At the PBE0-D3(BJ)//ωB97X-D3(BJ) level, gaseous Ru(NH2)2 (name: diamidoruthenium) (remark: a ground state's spin is unsure) shows an electronic energy difference E(quintet) − E(triplet) of 0.09 eV.
At the HSE06 hybrid DFT level, the H2O/2OH defect from one additional water molecule in amorphous In-Ga-Zn-O (cation composition 2:1:1) (at a site beside a void where it rests at charge 0 as two hydroxyls, with O bonded to Ga at 1.86 Å, Zn at 1.95 Å, and O bonded to Ga at 2.03 Å, Zn at 2.05 Å, In at 2.21 Å) (remark: a learned potential made the glass; not checked against measurements, and a related check on crystals missed; one site in one model) shows a dissociation energy ΔE_diss (intact molecule → two hydroxyls) of -0.65 eV.
At the B2GP-PLYP-D3(BJ)//ωB97X-D3(BJ) level, the gas-phase dissociative electron attachment e⁻ + SeMe(iPr) → Se(iPr)⁻ + CH3 (remark: not checked against measurements) shows a thermochemical threshold at 0 K of 0.76 eV.
At the r2SCAN+rVV10 level, the reaction SiH2Cl2(g) → SiHCl2* + H* (dissociative adsorption) at the two atoms of one dimer (bare Ge and bare Ge) on clean Ge(001)-2×1, strained by +1.5% in its plane (2.64 nm² cell) (remark: this method missed its lab check on barriers) shows a barrier height referenced to the adsorbed state of 0.44 eV, an ETS relative to separated reactants of 0.01 eV, an energy barrier of the reverse step of 1.71 eV and a max(Ej − Ei) over all states i and later states j of the reaction path of 0.44 eV.
According to RPBE//rev-vdW-DF2, Ti(N(CH3)2)2 adsorbed on N/Ti-terminated TiN(100) (remark: the same calculation in rev-vdW-DF2 missed its lab check) has an energy of formation from Ti(s), CH4(g), NH3(g) and H2(g) of 4.29 eV.
According to RPBE, the Σ25 (430)[001] symmetric tilt grain boundary in rock-salt ZrN (remark: not checked against measurements; may depend on the cell's size) has a W_sep (work of separation) of 1.98 J/m2.
According to DD-r2SCAN, a tantalum interstitial defect in beta-N4Si3 in P6_3/m, hexagonal (most favourable atomic arrangement for each defect charge) (remark: not checked against measurements) has a relaxation volume ΔV_rel of the +1 charge state, Fermi energy at the valence band edge of 3.8 Å³ and a relaxation volume ΔV_rel of the +1 charge state, Fermi energy at the conduction band edge of 6.0 Å³.
At the ωB97M-V/SMD//B3LYP-D4 level, the second transition state in the aqueous cleavage of the Si-N bond of Si(NH2)2F-NHSiH3 (a cluster model of silicon nitride) by water (6 further explicit waters, in pure water, associative path; at this point: H transfer) shows a Wiberg bond order between the central Si and the leaving N of 0.78, an IAO charge on the central Si atom of 1.81 e and a charge of the departing N atom in the intrinsic atomic orbital basis of -1.18 e.